Computed values

r²SCAN gives TaNi₂Al₅(114) (space group I4/mmm, no. 139) (spin-unpolarized) a surface energy γ of 1.55 J/m².